Calculated properties

1. clean Ru(0001), reaction [C2H3O2]* + Ru(cymene)(chd) → [C2H3O2]Ru(cymene)* + chd (Ru(cymene)(chd) = (1,3-cyclohexadiene)(p-cymene)ruthenium) at a full inhibitor layer of acetic acid (bound by AcOH → C2H3O2* + ½ H2; 7.6 per nm²), less one molecule per cell,, slab cell with a surface area of 1.57 nm²: optB88-vdW//r2SCAN+rVV10 (remark: not checked against measurements) energy of the separated products relative to the separated reactants 2.31 eV
2. SiOCH model surface of methylated a-SiO₂ (2.8 Si-CH₃/nm², 1.4 OH/nm²), reaction O-H* + HfCp(OMe)3 → O-Hf(OMe)3* + CpH (HfCp(OMe)3 = (cyclopentadienyl)trimethoxohafnium), slab cell with a surface area of 1.45 nm²: ωB97M-V//r2SCAN+rVV10 (remark: not checked against measurements; one patch of a glass that a learned potential made; the slab may have a lower form) ΔE, separated reactants → adsorbed products -0.73 eV, energy of the separated products relative to the separated reactants -0.35 eV, ΔE_rxn (separated reactants → separated products, surface annealed) -0.69 eV, gaseous product desorption energy 0.38 eV
3. Mo(CH₂CHCH₂)₄* + H* → Mo(CH₂CHCH₂)₃* + CH₃CHCH₂* step on the (110) surface of Mo: optB88-vdW//rev-vdW-DF2 (remark: this method puts whole depositions too far uphill) ΔE_rxn (species adsorbed separately) -3.47 eV